We ran r2SCAN+D4 on Ce$_{3}$Pd$_{3}$Bi$_{4}$ (#220) and found that its sound velocity, longitudinal is 3.25 km s⁻¹, its shear sound velocity is 1.64 km s⁻¹ and its Debye characteristic temperature is 186 K.

In the lab, CoSb3 (Im-3) shows a longitudinal speed of sound of 4623 m/s (skutterudite, 298 K), a transverse speed of sound of 2.83 km/s (skutterudite, 298 K, 99% dense) and a Debye temperature of 307 K (skutterudite, 298 K, from elastic constants, 99.5% dense). We ran BEEF-vdW on skutterudite CoSb$_{3}$ and found that its sound velocity, longitudinal is 4.53 km s⁻¹, its shear sound velocity is 2.74 km s⁻¹ and its Debye characteristic temperature is 310 K.